Calculated properties

1. FrLi2AgS2 (space group C2/m, no. 12): r2SCAN (remark: doubtful: the cell and its end members may not have kept one structure) mixing energy relative to FrLi3S2 and FrAg3S2 in the P-3m1 structure -14.45 meV atom⁻¹